First-principles data

Crystal  Space group  Method  Mean vibrational wavenumber of the Zr sublattice [1/cm]  Mean vibrational wavenumber of the Cu sublattice [1/cm]  Mean vibrational wavenumber of the Sn sublattice [1/cm]
tetragonal ZrCuSn₂  No. 129  r2SCAN  145  133  125